First-principles data

| Crystal | Functional | Remark | ΔE_O [eV] |
|---|---|---|---|
| Os/Co/Rh(111) at 80 °C and 10000 Pa | RPBE | counted from water less hydrogen | -0.14 |
| osmium (0001) facet at a temperature of 280 °C, a pressure of 10000 Pa and a strain of +1.8% | VASP (RPBE) | counted from water less hydrogen | -0.06 |